Formula, Symmetry, Theory, Plasma frequency ωp [eV], rms electron group velocity at EF [×10⁵ m/s], Electrical resistivity times electron MFP [×10⁻¹⁶ Ω m²], "ħω_p,min [eV]", Highest plasma frequency ωp in any direction [eV], ρλ product along the best axis [×10⁻¹⁶ Ω m²]
ZrInBi, I4/mmm, r²SCAN+rVV10, 3.24, 6.52, 32.6, 2.38, 3.59, 25.9